Within PBEsol, ordered AgAuSe0.25S0.75 (space group No. 8) (remark: doubtful: the cell and its end members may not have kept one structure) is found to have an enthalpy of mixing ΔH_mix from the P21/m end members AgAuS and AgAuSe of 3.487 meV per atom.